Compound, Symmetry, Method, Formation energy [eV/atom]
MgHg2Te3, "Cc, #9", HSE06+D3, -0.44